GGA-PBEsol run on tetragonal La2Ru2GeSi (space group #99) finished: incompressibility = 79 GPa
GGA-PBEsol run on triclinic Cu2Al2Se2TeS (space group #1) finished: incompressibility = 72 GPa
rVV10 run on orthorhombic AtCl3 (space group #36) finished: incompressibility = 15 GPa
GGA-PBEsol run on tetragonal Sc2As (space group #129) finished: incompressibility = 92 GPa
MACE-MPA-0 (machine-learned potential) run on orthorhombic MnNi5 (space group #65) finished: incompressibility = 184 GPa
GGA-PBEsol run on Si7C2Ge5 (space group C2) finished: incompressibility = 106 GPa
r²SCAN run on trigonal Cs2TaCl6 (space group #164) finished: incompressibility = 15 GPa
HSE06+D3(BJ) run on monoclinic Ga2Se5 (space group #12) finished: incompressibility = 28 GPa
PET-OMat-S (machine-learned potential) run on tetragonal V4CrCo (space group #123) finished: incompressibility = 192 GPa
MACE-MPA-0 (machine-learned potential) run on monoclinic Ba2Pt2In (space group #15) finished: incompressibility = 49 GPa
GGA-PBEsol run on tetragonal Co2PdNi2 (space group #139) finished: incompressibility = 224 GPa
MACE-MPA-0 (machine-learned potential) run on Li9Si2Ge (space group Immm) finished: incompressibility = 31 GPa
PET-OMAD-S (machine-learned potential) run on MgZnW2N4 (space group Imm2) finished: incompressibility = 260 GPa
MACE-MPA-0 (machine-learned potential) run on ZrPbO4 (space group I41/a) finished: incompressibility = 144 GPa
GGA-PBEsol run on ScHfRhCo (space group F-43m) finished: incompressibility = 158 GPa
MACE-MPA-0 (machine-learned potential) run on trigonal Be3ZnCd2Se3Te3 (space group #157) finished: incompressibility = 55 GPa
WC run on cubic Be3HgTe4 (space group #215) finished: incompressibility = 55 GPa
GGA-PBEsol run on orthorhombic Ru3NiAl6 (space group #38) finished: incompressibility = 179 GPa
GGA-PBEsol run on CaPtAl (space group Pbcm) finished: incompressibility = 78 GPa
r²SCAN run on monoclinic MnB3 (space group #12) finished: incompressibility = 249 GPa
MACE-MPA-0 (machine-learned potential) run on orthorhombic Ti6MoCo5 (space group #71) finished: incompressibility = 175 GPa
GGA-PBEsol run on hexagonal CaLa2Ag3Au3 (space group #189) finished: incompressibility = 67 GPa
GGA-PBEsol run on ScAl5As5Se (space group P1) finished: incompressibility = 88 GPa
GGA-PBEsol run on cubic YAuAgIn (space group #216) finished: incompressibility = 99 GPa
PET-OMat-S (machine-learned potential) run on orthorhombic Mn5FeCo6 (space group #65) finished: incompressibility = 145 GPa
PET-OMat-S (machine-learned potential) run on orthorhombic TaNbC (space group #26) finished: incompressibility = 238 GPa
GGA-PBEsol run on orthorhombic TaAsTe (space group #71) finished: incompressibility = 112 GPa
GGA-PBEsol run on LaAu2AgAl2 (space group P-3m1) finished: incompressibility = 100 GPa
MACE-MPA-0 (machine-learned potential) run on monoclinic Mg2Zn4Se4TeS (space group #8) finished: incompressibility = 50 GPa
r²SCAN run on spinel cadmium aluminate finished: incompressibility = 197 GPa
GGA-PBEsol run on orthorhombic GaAlBSb3 (space group #44) finished: incompressibility = 64 GPa
GGA-PBEsol run on LaYO3 (space group R-3) finished: incompressibility = 125 GPa